Q: What does PBEsol give for Si: silicon with 2 Cu and 1 Si added, structure c70948?
A: The energy from the start is -0.36 eV.